formula	case	method	remark	result
clean Cu(111)	O atom (bonded to H and O, and to Cu of the surface) of intact adsorbed HO2, areal coverage of 1.14 per square nanometer	r2SCAN ΔSCF on r2SCAN+rVV10 geometries	not checked against measurements; at best metastable, as a reacted form is lower	EB(O 1s) + Φ(adsorbate-free surface) − EB(O 1s of O bonded to 2 H in gas-phase H2O) -3.11 eV; oxygen 1s chemical shift (initial-state part, relative to oxygen bonded to 2 H in H2O vapour, after adding the work function of the surface without adsorbates) 2.63 eV; final-state (FS) term of the O 1s CLS (ref. O bound to 2 H in H2O gas, adsorbate-free surface WF added) -5.74 eV
amorphous Al2O3 film on amorphous In3GaZn2O8	O atom (bonded to 3 Al at 1.83 to 1.93 Å; 4.7 Å from the defect's centre; 4.0 Å into the amorphous Al2O3 from the interface) at an O vacancy (charge +2; 0.4 Å into the amorphous Al2O3 from the interface) in a stack	HSE06 ΔSCF	atoms' shifts narrowly missed their lab check; one small model of the interface; includes a wider rearrangement of the stack; not converged with the cell's size	oxygen 1s binding energy minus its average over the interior of the amorphous Al2O3 lacking the defect 0.93 eV
amorphous HfO2 on amorphous Al2O3	O atom (bonded to 3 Al at 1.75 to 1.93 Å; 1.2 Å from the defect's centre; 3.1 Å into the amorphous Al2O3 from the interface) at an O vacancy (charge +2; 3.1 Å into the amorphous Al2O3 from the interface) in a stack	PBEsol ΔSCF on HSE06 geometries	atoms' shifts narrowly missed their lab check; one small model of the interface; atoms move off their sites; the defect has rebonded away from its first site	O 1s BE shift vs. the same atom without the defect 1.26 eV; O 1s initial-state shift referenced to the same atom without the defect 1.26 eV; ΔEB^final(O 1s), screening term only, vs. the same atom without the defect 0.00 eV
α-cristobalite SiO2(101) surface with 4.9 OCH3 groups per nm²	O atom (in OH; bonded to H, and to C of the surface; donating an H bond to O) of reacted atomic O (turned into OH (with H from the slab, on C)), areal coverage of 0.61 per square nanometer	HSE06 ΔSCF on r2SCAN+rVV10 geometries	not checked against measurements; other products may be lower	O 1s binding energy shift relative to O bonded to 2 H in gas-phase H2O -2.67 eV
monoclinic HfO2(001) on amorphous SiO2	O atom (bonded to 1 H at 0.98 Å and 2 Hf at 2.04 to 2.17 Å; bonded to the added H; 0.7 Å into the monoclinic HfO2 from the interface) at interstitial H (charge +1; 0.2 Å into the monoclinic HfO2 from the interface) in a stack	r2SCAN ΔSCF on HSE06 geometries	atoms' shifts narrowly missed their lab check; one small model of the interface	O 1s BE shift vs. the same atom without the defect 2.29 eV
hydroxylated h-La2O3(0001) with 10.0 OH nm⁻²	O atom (in AlClHO; bonded to H and Al; accepting an H bond from O) of the adsorbed product of the step O-AlMeCl* + H2O → O-AlCl(OH)* + CH4 (earlier: AlMe2Cl monomer binds at O-H and loses Me as CH4), areal coverage of 0.83 per square nanometer	HSE06 ΔSCF on r2SCAN+rVV10 geometries	its lab check passed, but had no case like this; one of several forms of this termination; the surface is metastable, as it has a lower form; the substrate's O line converged slowly; the product may have lower forms; a little less sure, as it converged slowly	O 1s chemical shift referenced to the substrate's own O 1s line 3.56 eV
amorphous HfO2 on monolayer WSe2	O atom (bonded to 3 Hf at 2.07 to 2.19 Å; 4.1 Å from the defect's centre; 3.0 Å into the amorphous HfO2 from the interface) at an O vacancy (charge +2; 1.5 Å into the amorphous HfO2 from the interface) in a stack	r2SCAN ΔSCF on HSE06+D3(BJ) geometries	atoms' shifts narrowly missed their lab check; one small model of the interface; includes a wider rearrangement of the stack	oxygen 1s binding energy minus its average over the interior of the amorphous HfO2 lacking the defect 0.16 eV
orthorhombic Hf0.5Zr0.5O2 between W(001) electrodes with 6.0 more O per nm²	O atom (bonded to 1 Si at 1.65 Å, 2 Hf at 2.35 to 2.54 Å and 1 Zr at 2.40 Å; bonded to the added Si; 4.1 Å into the orthorhombic Hf0.5Zr0.5O2 from the electrode's outer plane that the polarization points towards) at Si on Zr's site (3.5 Å into the orthorhombic Hf0.5Zr0.5O2 from the electrode's outer plane that the polarization points towards) in a stack	PBEsol ΔSCF on r2SCAN geometries	atoms' shifts narrowly missed their lab check; one small model of the interface; the stack has a lower, rebuilt form; atoms move off their sites	O 1s BE shift vs. the same atom without the defect 1.39 eV; O 1s initial-state shift referenced to the same atom without the defect 0.85 eV; ΔEB^final(O 1s), screening term only, vs. the same atom without the defect 0.54 eV